Crystal & Symmetry & Case & Theory & Remark & Result \\
\hline
AgAuInAlTe4 & C2 & - & LC-ωPBE & - & theoretical band gap 5.28 eV \\
MgCd₃Te₄ & Cm & (010) surface plane, 11.5 Å thick film & HSE & - & average nearest-neighbour interatomic distance 2.782 angstrom; slab thickness d between the centres of the outermost atoms 9.642 angstrom; minimum interatomic distance 2.723 angstrom \\
Ba₃Fe₂ZnO₉ & P3̄m1 & - & r²SCAN & - & calculated density 6.562 g/cm³; average nearest-neighbour interatomic distance 2.072 angstrom; a 5.585 angstrom; lattice parameter c 6.866 angstrom; average nearest-neighbor distance around Fe (CN = 6) 1.915 angstrom \\
GaAlGe & - & slab cut parallel to the (110) plane, thickness t ≈ 11 Å (ordered-cell indices), Mg substitution at the outermost Al sites & r²SCAN & - & work function 3.71 eV \\
Ca₄CdAg₃ & Im3̄m & - & HSE & - & bulk modulus B 33 GPa \\
Ag4TeSe5 & I4/m & (110) surface, 18.5 Å film & rMS-RPBEl & doubtful: it includes the strain energy of another functional's geometry & surface formation energy 0.21 J m-2 \\
Sc2GeTe4 & C2/m & Al substituting for Ge, 1 in 5 & mBEEF & doubtful: it includes the strain energy of another functional's geometry & substitution energy E_sub -0.16 eV \\
TiPd₇ & I4/mmm & (100) surface plane, 9.7 Å thick film & HSE & - & work function 4.76 eV \\
La₃RuTe₂ & I4/mmm & potassium at the lanthanum position (K_{La}) (6-fold site), sublattice concentration 1/15 & GGA-PBEsol & - & density of states N(E) averaged over approximately E_F ± 0.4 eV 0.494 states/eV per atom \\
YNi₂CuGa₄ & R3̄m & (112̄0) surface plane, 6.1 Å thick film & HSE & doubtful: it includes the strain energy of another functional's geometry & surface formation energy 1.23 J m-2 \\
Ti₂PtAl₃ & P6₃/mmc & (101̄0) surface plane, 13.4 Å thick film & HSE & - & net spin moment 0.44 μB/atom \\
akimotoite (MgSiO3) & R-3 & Ru substituting for Si, 1 in 14 & GGA-PBEsol & - & total magnetic moment per cell 2 Bohr magnetons; highest spin moment of any atom 1.196 Bohr magnetons \\